Task: estimate the harmonic transition-state theory on rev-vdW-DF2 result for the reaction star-C4* → CCC* + C* on Si-terminated NbSi2(10-12) (star-C4: three bare carbon atoms around a fourth) (remark: this method missed its lab check on barriers; the surface itself rearranges).
Answer: log10(k$_{f}$/s⁻¹) at 200 °C 4.1, log10(k$_{f}$/s⁻¹) at 300 °C 5.8 and log10(k$_{f}$/s⁻¹) at 400 °C 6.9

Q: What does harmonic transition-state theory on optB88-vdW//rev-vdW-DF2 give for the surface reaction MoOCl$_{4}$_ad → MoCl$_{4}$_ad + O_ad on Si-terminated MoSi$_{2}$(112) (tetragonal phase) in the presence of 19.4 coadsorbed Mo per nm² (1.24 nm² of surface per periodic cell) (remark: the same calculation in rev-vdW-DF2 missed its lab check on clean surfaces' barriers; the surface itself rearranges; the layer rearranges into a lower form than its reference; an adsorbed state may be short-lived; it may split as it lands; the barrier may be far too high, as the path may not begin at the reactant's lowest pose; only an estimate, as no saddle converged; may be too fast, as any rise to the separated fragments isn't counted)?
A: The log10(k$_{f}$/s⁻¹) at 200 °C is 9.1, the log10(k$_{f}$/s⁻¹) at 300 °C is 9.8 and the log10(k$_{f}$/s⁻¹) at 400 °C is 10.2.

Task: estimate the harmonic transition-state theory on r²SCAN+rVV10//rev-vdW-DF2 result for the reaction MoO(C$_{2}$H$_{5}$)Cl$_{2}$* + H* → MoOCl$_{2}$* + C$_{2}$H$_{6}$* on the Mo(110) surface (remark: the same calculation in rev-vdW-DF2 missed its lab check on barriers; the saddle is only one stage's, and another may be higher; DFT didn't follow the whole path).
Answer: log10 of the site-normalized forward rate constant in s⁻¹ at unit coverages, 200 °C -3.2, log10 of the site-normalized forward rate constant in s⁻¹ at unit coverages, 300 °C -0.4, log10 of the site-normalized forward rate constant in s⁻¹ at unit coverages, 400 °C 1.6 and log10 of the reverse rate constant in s⁻¹ at 300 °C, per site at unit coverages 4.5

Q: What does harmonic transition-state theory on rev-vdW-DF2 give for cyclo[C(C(C)(CH$_{3}$))CHCHC(C)CHCH]* + O* → cyclo[C(C(C)(CH$_{3}$))CHCC(C)CHCH]* + OH* on Ru(10$\bar{1}$1) (remark: this method missed its lab check on barriers)?
A: The log10 of the site-normalized forward rate constant in s⁻¹ at unit coverages, 200 °C is -3.3, the log10 of the site-normalized forward rate constant in s⁻¹ at unit coverages, 300 °C is -0.5, the log10 of the site-normalized forward rate constant in s⁻¹ at unit coverages, 400 °C is 1.6 and the log10 of the reverse rate constant in s⁻¹ at 300 °C, per site at unit coverages is 5.2.

Task: estimate the harmonic transition-state theory on rev-vdW-DF2 result for the reaction Ti(N(CH3)2)(Cp)* → Ti(N(CH3)2)* + (Cp)* on Si/Ti-terminated C54-TiSi2(131) (axes a < b < c) (remark: this method missed its lab check on barriers; a much lower path may exist; the saddle is mainly another motion than the bond's breaking).
Answer: log10(k$_{f}$/s⁻¹) at 200 °C -8.6, log10(k$_{f}$/s⁻¹) at 300 °C -4.6, log10(k$_{f}$/s⁻¹) at 400 °C -1.8 and log10 of the reverse rate constant in s⁻¹ at 300 °C, per site at unit coverages 2.5

Q: What does harmonic transition-state theory on optB88-vdW//rev-vdW-DF2 give for the surface reaction BH(ads) → B(ads) + H(ads) on Cu(111) (remark: the same calculation in rev-vdW-DF2 missed its lab check on barriers)?
A: The log10(k$_{f}$/s⁻¹) at 200 °C is -1.5, the log10(k$_{f}$/s⁻¹) at 300 °C is 1.0, the log10(k$_{f}$/s⁻¹) at 400 °C is 2.8 and the log10 of the reverse rate constant in s⁻¹ at 300 °C, per site at unit coverages is 10.1.

Q: What does harmonic transition-state theory on r²SCAN+rVV10//rev-vdW-DF2 give for the reaction WO2Br* → WO2* + Br* on W(110) (remark: the same calculation in rev-vdW-DF2 missed its lab check on barriers; an earlier saddle may be higher)?
A: The log10(k$_{f}$/s⁻¹) at 200 °C is 8.9, the log10(k$_{f}$/s⁻¹) at 300 °C is 9.5, the log10(k$_{f}$/s⁻¹) at 400 °C is 9.9 and the log10 of the reverse rate constant in s⁻¹ at 300 °C, per site at unit coverages is 3.8.

Q: What does harmonic transition-state theory on rev-vdW-DF2 give for the reaction Co(Cp)* → Co* + (Cp)* on Co(0001) (remark: this method missed its lab check on barriers; the saddle has no imaginary mode on a rigid slab)?
A: The log10(k$_{f}$/s⁻¹) at 200 °C is 7.3, the log10(k$_{f}$/s⁻¹) at 300 °C is 8.1, the log10(k$_{f}$/s⁻¹) at 400 °C is 8.6 and the log10 of the reverse rate constant in s⁻¹ at 300 °C, per site at unit coverages is 9.0.

Task: estimate the harmonic transition-state theory on r²SCAN+rVV10//rev-vdW-DF2 result for the reaction RhH(PF$_{3}$)* → RhH* + PF$_{3}$* on Si-terminated MnP-type RhSi(011) (axes b < a < c) (remark: the same calculation in rev-vdW-DF2 missed its lab check on barriers).
Answer: log10(k$_{f}$/s⁻¹) at 200 °C -4.4, log10(k$_{f}$/s⁻¹) at 300 °C -1.5, log10(k$_{f}$/s⁻¹) at 400 °C 0.6 and log10 of the reverse rate constant in s⁻¹ at 300 °C, per site at unit coverages 5.1

Q: What does harmonic transition-state theory on rev-vdW-DF2 give for the reaction Ni(Cp)* + H* → Ni* + CpH* on Al/Ni-terminated NiAl(110) (remark: this method missed its lab check on barriers; the saddle is only one stage's, and another may be higher; DFT didn't follow the whole path)?
A: The log10 of the site-normalized forward rate constant in s⁻¹ at unit coverages, 200 °C is -15.5, the log10 of the site-normalized forward rate constant in s⁻¹ at unit coverages, 300 °C is -10.7, the log10 of the site-normalized forward rate constant in s⁻¹ at unit coverages, 400 °C is -7.3 and the log10 of the reverse rate constant in s⁻¹ at 300 °C, per site at unit coverages is 5.3.

Task: estimate the harmonic transition-state theory on rev-vdW-DF2 result for Al(CH$_{3}$)$_{2}$Cl* + TiCl$_{4}$* -> Al(CH$_{3}$)$_{2}$Cl$_{2}$* + TiCl$_{3}$* on γ-TiAl(110) with Al termination (remark: this method missed its lab check on barriers; only an estimate, as no saddle converged).
Answer: log10 of the site-normalized forward rate constant in s⁻¹ at unit coverages, 200 °C 2.9, log10 of the site-normalized forward rate constant in s⁻¹ at unit coverages, 300 °C 4.7, log10 of the site-normalized forward rate constant in s⁻¹ at unit coverages, 400 °C 6.0 and log10 of the reverse rate constant in s⁻¹ at 300 °C, per site at unit coverages 7.4

Task: estimate the harmonic transition-state theory on optB88-vdW//rev-vdW-DF2 result for the elementary step CH$_{3}$CCH* → CH$_{2}$CCH* + H* at the Al/Ir-terminated (110) surface of IrAl (remark: the same calculation in rev-vdW-DF2 missed its lab check on barriers).
Answer: log10(k$_{f}$/s⁻¹) at 200 °C 1.0, log10(k$_{f}$/s⁻¹) at 300 °C 3.1, log10(k$_{f}$/s⁻¹) at 400 °C 4.5, log10 of the reverse rate constant in s⁻¹ at 300 °C, per site at unit coverages 3.1 and log10 of the probability of reaction per surface impingement from the gas at 300 °C 0.0

Task: estimate the harmonic transition-state theory on optB88-vdW//rev-vdW-DF2 result for the surface reaction CH(a) → C(a) + H(a) on the Pt(111) facet (remark: the same calculation in rev-vdW-DF2 missed its lab check on barriers).
Answer: log10(k$_{f}$/s⁻¹) at 200 °C 0.5, log10(k$_{f}$/s⁻¹) at 300 °C 2.8, log10(k$_{f}$/s⁻¹) at 400 °C 4.4 and log10 of the reverse rate constant in s⁻¹ at 300 °C, per site at unit coverages 6.4

Q: What does harmonic transition-state theory on optB88-vdW//rev-vdW-DF2 give for the reaction Ti(CH3CH(CH3)O)3(NH2)* + H* → Ti(CH3CH(CH3)O)2(NH2)* + CH3CH(CH3)OH* on N/Ti-terminated TiN(100) (remark: the same calculation in rev-vdW-DF2 missed its lab check on barriers; the saddle is only one stage's, and another may be higher; DFT didn't follow the whole path)?
A: The log10 of the site-normalized forward rate constant in s⁻¹ at unit coverages, 200 °C is -8.3, the log10 of the site-normalized forward rate constant in s⁻¹ at unit coverages, 300 °C is -4.4, the log10 of the site-normalized forward rate constant in s⁻¹ at unit coverages, 400 °C is -1.6 and the log10 of the reverse rate constant in s⁻¹ at 300 °C, per site at unit coverages is 10.7.

Q: What does harmonic transition-state theory on RPBE//rev-vdW-DF2 give for the reaction Ir(EtCp)(cod)* → Ir(cod)* + (EtCp)* on Ir(111) precovered with 5.0 O per nm² (1.61 nm² cell, cod: 1,5-cyclooctadiene) (remark: the saddle is mainly another motion than the bond's breaking; may be too fast, as any rise to the separated fragments isn't counted)?
A: The log10(k$_{f}$/s⁻¹) at 200 °C is -4.3, the log10(k$_{f}$/s⁻¹) at 300 °C is -1.2 and the log10(k$_{f}$/s⁻¹) at 400 °C is 0.9.

Task: estimate the harmonic transition-state theory on r²SCAN+rVV10//rev-vdW-DF2 result for the reaction Co(Me-amd)* + H* → Co* + HMe-amd* on Co/Si-terminated CoSi(100) (HMe-amd: N,N'-dimethylacetamidine, Me-amd: N,N'-dimethylacetamidinate) (remark: the same calculation in rev-vdW-DF2 missed its lab check on barriers; the energy of spin polarization is rev-vdW-DF2's; the saddle is only one stage's, and another may be higher; DFT didn't follow the whole path; the slab's lower magnetic state isn't used).
Answer: log10 of the site-normalized forward rate constant in s⁻¹ at unit coverages, 200 °C -4.2, log10 of the site-normalized forward rate constant in s⁻¹ at unit coverages, 300 °C -1.2, log10 of the site-normalized forward rate constant in s⁻¹ at unit coverages, 400 °C 1.0 and log10 of the reverse rate constant in s⁻¹ at 300 °C, per site at unit coverages 8.1